| compound | space group | functional | formation energy from the elements [eV/atom] |
|---|---|---|---|
| Co2PtNi4 | Imm2 | DFT-PBEsol | -0.01 |
| Co3Ni3Al5Ge | Cmm2, #35 | DFT-r2SCAN | -0.55 |
| YAg2Pb2 | I4/mmm, #139 | DFT-PBEsol | -0.08 |
| IrPd3Ni | Cm, #8 | MACE-MPA-0 (machine-learned potential) | 0.11 |